Calculations on gaseous WH2F4 (name: tetrafluorodihydridotungsten) with ωB97X-D3(BJ) yield a W Hirshfeld charge of 0.83 e, a partial charge per H atom (Hirshfeld) of -0.03 e and a partial charge per F atom (Hirshfeld) of -0.19 e. Calculations on gaseous WI2 (name: tungsten diiodide) with ωB97X-D3(BJ) yield a W Hirshfeld charge of 0.25 e, a partial charge per I atom (Hirshfeld) of -0.13 e, an integrated spin density on the W atom (Hirshfeld partitioning) of 3.73 and a Hirshfeld spin population on each I atom of 0.13. Calculations on gaseous WCl5(NH2)⁻ (doublet, anion of: amidopentachlorotungsten) with ωB97X-D3(BJ) yield a W Hirshfeld charge of 0.46 e, a least positive chlorine partial atomic charge (Hirshfeld) of -0.35 e, a Hirshfeld charge of the most positive chlorine atom of -0.25 e, a Hirshfeld partial charge on the amido ligand of -0.08 e, an integrated spin density on the W atom (Hirshfeld partitioning) of 0.79 and a min. Hirshfeld spin on one Cl atom of 0.00. With ωB97X-D3(BJ), we obtain for gaseous WOBr3 (name: tribromooxotungsten) a W Hirshfeld charge of 0.54 e, an O Hirshfeld charge of -0.27 e, a least positive bromine partial atomic charge (Hirshfeld) of -0.10 e, a Hirshfeld charge of the most positive bromine atom of -0.07 e, an integrated spin density on the W atom (Hirshfeld partitioning) of 0.75 and an integrated spin density on the O atom (Hirshfeld partitioning) of -0.01. Calculations on gaseous WO2(OiPr)2 (name: diisopropoxodioxotungsten) with ωB97X-D3(BJ) yield a W Hirshfeld charge of 0.86 e, a Hirshfeld charge on each terminal O atom bonded to the central W of -0.37 e and a Hirshfeld charge on each isopropoxo ligand of -0.06 e. Calculations on gaseous WClBr2⁺ (triplet, cation of: dibromochlorotungsten) with ωB97X-D3(BJ) (remark: a ground state's spin is unsure) yield a W Hirshfeld charge of 0.64 e, a Cl Hirshfeld charge of 0.10 e, a least positive bromine partial atomic charge (Hirshfeld) of 0.11 e, a Hirshfeld charge of the most positive bromine atom of 0.15 e, an integrated spin density on the W atom (Hirshfeld partitioning) of 1.80 and an integrated spin density on the Cl atom (Hirshfeld partitioning) of 0.01. With ωB97X-D3(BJ), we obtain for gaseous W(CO)5 (name: pentacarbonyltungsten) a W Hirshfeld charge of 0.15 e, a Hirshfeld q_min(CO ligand) of -0.10 e and a Hirshfeld charge of the most positive CO ligand of -0.01 e. With ωB97X-D3(BJ), we obtain for gaseous WCp(CO)2(NO)⁻ (doublet, anion of: dicarbonyl(cyclopentadienyl)(nitrosyl)tungsten) a W Hirshfeld charge of 0.16 e, a Hirshfeld charge of the cyclopentadienyl ligand of -0.22 e, a Hirshfeld charge on each CO ligand of -0.28 e, a Hirshfeld charge on the nitrosyl ligand of -0.39 e, an integrated spin density on the W atom (Hirshfeld partitioning) of -0.04 and a sum of Hirshfeld atomic spin populations over the Cp ligand of 0.04. With ωB97X-D3(BJ), we obtain for gaseous WF5(SMe) (name: pentafluoro(methanethiolato)tungsten) a W Hirshfeld charge of 0.86 e, a least positive fluorine partial atomic charge (Hirshfeld) of -0.20 e, a Hirshfeld charge of the most positive fluorine atom of -0.15 e and a Hirshfeld charge on the methanethiolato ligand of 0.02 e. With ωB97X-D3(BJ), we obtain for gaseous WF⁺ (quintet, cation of: tungsten monofluoride) a W Hirshfeld charge of 1.09 e, a F Hirshfeld charge of -0.09 e, an integrated spin density on the W atom (Hirshfeld partitioning) of 3.92 and an integrated spin density on the F atom (Hirshfeld partitioning) of 0.08. Calculations on gaseous WOF4(AsH3) (name: (arsine)tetrafluorooxotungsten) with ωB97X-D3(BJ) yield a W Hirshfeld charge of 0.86 e, an O Hirshfeld charge of -0.27 e, a partial charge per F atom (Hirshfeld) of -0.20 e and a Hirshfeld charge on the arsine ligand of 0.22 e. With ωB97X-D3(BJ), we obtain for gaseous W(NH2)3⁻ (triplet, anion of: triamidotungsten) a W Hirshfeld charge of -0.07 e, a partial charge carried by each NH₂ moiety in the Hirshfeld scheme of -0.31 e, an integrated spin density on the W atom (Hirshfeld partitioning) of 1.90 and a net Hirshfeld spin per NH2 fragment of 0.03.